r2SCAN run on monoclinic ZrO2 (space group P21/c), Mn migration by the interstitial mechanism, path: the lowest for long-range travel along one line, charge +2 (remark: a change of spin could lower the barrier; a rival form or path lies close; the supercell may bias an open shell's anisotropy; not checked against measurements) finished: energy barrier to migration with the cell volume changed hydrostatically by -1.5% = 3.219 eV, energy barrier to migration with the cell volume changed hydrostatically by +1.5% = 3.058 eV, diffusion barrier at -2% equibiaxial strain in the (001) plane = 3.206 eV, diffusion barrier at +2% equibiaxial strain in the (001) plane = 3.022 eV, migration barrier Em, uniaxially stressed along [100] to -1% strain = 3.132 eV, migration barrier Em, uniaxially stressed along [100] to +1% strain = 3.156 eV
r2SCAN run on ZrSiO4 (space group I41/amd), Br migration by the interstitial mechanism, path: the lowest for long-range travel along one line, charge +1 (remark: a rival form or path lies close; not checked against measurements) finished: energy barrier to migration with the cell volume changed hydrostatically by -1.5% = 0.387 eV, energy barrier to migration with the cell volume changed hydrostatically by +1.5% = 0.232 eV, diffusion barrier at -2% equibiaxial strain in the (001) plane = 0.596 eV, diffusion barrier at +2% equibiaxial strain in the (001) plane = 0.090 eV, Em under [100] uniaxial stress at -1% strain (most favourable orientation) = 0.290 eV, Em under [100] uniaxial stress at +1% strain (most favourable orientation) = 0.169 eV
r2SCAN run on bromellite (BeO), diffusion of oxygen-site chlorine via oxygen vacancies, path: the lowest for long-range travel within one plane, charge +3 (remark: the pair may not be bound; a rival form or path lies close; not checked against measurements) finished: energy barrier to migration with the cell volume changed hydrostatically by -1.5% = 2.514 eV, energy barrier to migration with the cell volume changed hydrostatically by +1.5% = 2.403 eV, diffusion barrier at -2% equibiaxial strain in the (001) plane = 2.593 eV, diffusion barrier at +2% equibiaxial strain in the (001) plane = 2.286 eV, Em under [100] uniaxial stress at -1% strain (most favourable orientation) = 2.439 eV, Em under [100] uniaxial stress at +1% strain (most favourable orientation) = 2.406 eV
r2SCAN run on alpha-Al2O3 (space group R-3c), V migration by the interstitial mechanism, path: the lowest for long-range travel along one line, charge +2 (remark: a rival form or path lies close; the supercell may bias an open shell's anisotropy; not checked against measurements) finished: energy barrier to migration with the cell volume changed hydrostatically by -1.5% = 3.625 eV, energy barrier to migration with the cell volume changed hydrostatically by +1.5% = 3.274 eV, diffusion barrier at -2% equibiaxial strain in the (001) plane = 3.654 eV, diffusion barrier at +2% equibiaxial strain in the (001) plane = 3.159 eV, Em under [100] uniaxial stress at -1% strain (most favourable orientation) = 3.467 eV, Em under [100] uniaxial stress at +1% strain (most favourable orientation) = 3.387 eV